DFT results

Formula & Space group & Method & Calculated Tran–Blaha modified Becke–Johnson (TB-mBJ) electronic band gap [eV] \\
\hline
Ac2TeS2 & P-3m1 & mBJ & 3.04 \\